zinc-blende gallium phosphide, substitutional Sb on the Ga site, +2 charge state, excluding phonon scattering by free carriers
functional: r²SCAN + T-matrix and Boltzmann transport
remark: this method missed its lab check on dopants that give free carriers; the defect's scattering is probably a little low
critical defect density n_c for a 10% loss of lattice thermal conductivity (LTC) at room temperature: 9.5e+18 cm⁻³
critical defect density n_c for a 50% loss of lattice thermal conductivity (LTC) at room temperature: 1.4e+20 cm⁻³

zinc-blende gallium arsenide, vacancy on the As sublattice, +1 charge state, excluding phonon scattering by free carriers
functional: HSE06 (partly with r²SCAN force constants) + T-matrix and Boltzmann transport
remark: the same calculation in r2SCAN missed its lab check on dopants that give free carriers; the defect's scattering is probably a little low; a lower structure may have been missed; this charge state may not be the stable one
critical defect density n_c for a 10% loss of lattice thermal conductivity (LTC) at room temperature: 2.7e+18 cm⁻³
critical defect density n_c for a 50% loss of lattice thermal conductivity (LTC) at room temperature: 4.4e+19 cm⁻³

β-silicon carbide, substitutional W on the C site, charge state +2, off-center W, free-carrier scattering neglected
functional: r²SCAN + T-matrix and Boltzmann transport
remark: this method missed its lab check on dopants that give free carriers; the defect's scattering is probably a little low; may not be converged in the phonon mesh
critical defect density n_c for a 10% loss of lattice thermal conductivity (LTC) at room temperature: 1.1e+18 cm⁻³
critical defect density n_c for a 50% loss of lattice thermal conductivity (LTC) at room temperature: 2.3e+19 cm⁻³

β-silicon nitride (P6₃/m), substitutional P on the Si site, charge state -1, off-site P (interstitial–vacancy-like), free-carrier scattering neglected, directionally averaged
functional: PBEsol (partly with r²SCAN force constants) + T-matrix and Boltzmann transport
remark: the same calculation in r2SCAN missed its lab check on dopants that give free carriers; the defect's scattering is probably a little low; this method makes the pure crystal's conductivity far too high; a defect's relative effect may be much too large
critical defect density n_c for a 10% loss of lattice thermal conductivity (LTC) at room temperature: 9.8e+18 cm⁻³
critical defect density n_c for a 50% loss of lattice thermal conductivity (LTC) at room temperature: 1.5e+20 cm⁻³

bixbyite indium oxide (Ia3̄), Fe interstitial, net charge: +3, unpaired electrons: 5, free-carrier scattering omitted
functional: r²SCAN + T-matrix and Boltzmann transport
remark: this method missed its lab check on dopants that give free carriers; the defect's scattering is probably a little low; leaves out scattering by the defect's spin or reorientation
critical defect density n_c for a 10% loss of lattice thermal conductivity (LTC) at room temperature: 5.3e+18 cm⁻³
critical defect density n_c for a 50% loss of lattice thermal conductivity (LTC) at room temperature: 9.8e+19 cm⁻³

C (carbon) (Fd3̄m), Na interstitial, +1 charge state, excluding phonon scattering by free carriers
functional: HSE06 (partly with r²SCAN force constants) + T-matrix and Boltzmann transport
remark: the same calculation in r2SCAN missed its lab check on dopants that give free carriers; from a small supercell, whose images affect the defect strongly
critical defect density n_c for a 10% loss of lattice thermal conductivity (LTC) at room temperature: 1.3e+18 cm⁻³
critical defect density n_c for a 50% loss of lattice thermal conductivity (LTC) at room temperature: 1.9e+19 cm⁻³

ZnInGaO4 (R3m), P on In's site, ordered model, charge +2, no free-carrier scattering, averaged over directions
functional: HSE06 (partly with r²SCAN force constants) + T-matrix and Boltzmann transport
remark: the same calculation in r2SCAN missed its lab check on dopants that give free carriers; the defect's scattering is probably a little low; the real, disordered material conducts heat much less well
critical defect density n_c for a 10% loss of lattice thermal conductivity (LTC) at room temperature: 3.3e+19 cm⁻³
critical defect density n_c for a 50% loss of lattice thermal conductivity (LTC) at room temperature: 6.4e+20 cm⁻³

wurtzite aluminum nitride, Cl interstitial, +1 charge state, excluding phonon scattering by free carriers, isotropic average
functional: r²SCAN + T-matrix and Boltzmann transport
remark: this method missed its lab check on dopants that give free carriers; the defect's scattering is probably a little low
critical defect density n_c for a 10% loss of lattice thermal conductivity (LTC) at room temperature: 3.9e+18 cm⁻³
critical defect density n_c for a 50% loss of lattice thermal conductivity (LTC) at room temperature: 5.7e+19 cm⁻³

β-Ga2O3 (C2/m), interstitial H, charge +1, no free-carrier scattering, averaged over directions
functional: r²SCAN + T-matrix and Boltzmann transport
remark: this method missed its lab check on dopants that give free carriers; the defect's scattering is probably a little low
critical defect density n_c for a 10% loss of lattice thermal conductivity (LTC) at room temperature: 1.8e+20 cm⁻³

zinc-blende AlP (F-43m), Sb on Al's site, charge +2, no free-carrier scattering
functional: HSE06 (partly with r²SCAN force constants) + T-matrix and Boltzmann transport
remark: the same calculation in r2SCAN missed its lab check on dopants that give free carriers; the defect's scattering is probably a little low
critical defect density n_c for a 10% loss of lattice thermal conductivity (LTC) at room temperature: 3.3e+18 cm⁻³
critical defect density n_c for a 50% loss of lattice thermal conductivity (LTC) at room temperature: 5.9e+19 cm⁻³

B1 magnesium oxide, substitutional S on the O site, neutral charge state
functional: r²SCAN + T-matrix and Boltzmann transport
remark: this method missed its lab check
critical defect density n_c for a 10% loss of lattice thermal conductivity (LTC) at room temperature: 3.4e+19 cm⁻³
critical defect density n_c for a 50% loss of lattice thermal conductivity (LTC) at room temperature: 7e+20 cm⁻³

B3 aluminum arsenide, substitutional Fe on the Al site, uncharged, 5 unpaired e⁻
functional: PBEsol (partly with r²SCAN force constants) + T-matrix and Boltzmann transport
remark: the same calculation in r2SCAN missed its lab check; leaves out scattering by the defect's spin or reorientation
critical defect density n_c for a 10% loss of lattice thermal conductivity (LTC) at room temperature: 1.3e+19 cm⁻³
critical defect density n_c for a 50% loss of lattice thermal conductivity (LTC) at room temperature: 1.8e+20 cm⁻³